Computed values

| compound | system | theory | remark | result |
|---|---|---|---|---|
| H interstitial near the amorphous La₂O₃/amorphous HfO₂ interface | amorphous La₂O₃ layer, 0.7 Å away from interface 1, bonded to 1 oxygen when the charge is +1, and to 1 hafnium and 2 lanthanum when it is -1 | HSE | one site in one model; a metastable level; not converged with the cell's size; this method missed its lab check; includes rebonding | vertical level above valence band of amorphous La2O3 (charge 0 to -1) 3.63 eV; relaxation energy after the vertical transition (charge 0 to -1) 2.55 eV; vertical level above valence band of amorphous La2O3 (charge -1 to 0) -0.12 eV; relaxation energy after the vertical transition (charge -1 to 0) 1.20 eV; mass-weighted displacement ΔQ between the charge states (0/-1) 12.8 amu^½ Å |
| an O vacancy near the interface of amorphous La2O3 on amorphous SiO2 | 1.6 Å into the amorphous SiO2 from interface 1, at a site bonded to 2 Si | HSE | one site in one model; a metastable level; a nearby site is lower; a lower state of another sort isn't counted; this method missed its lab check; includes rebonding | vertical level above valence band of amorphous La2O3 (charge +1 to 0) 4.58 eV; relaxation energy after the vertical transition (charge +1 to 0) 3.88 eV; mass-weighted displacement ΔQ between the charge states (+1/0) 11.3 amu^½ Å |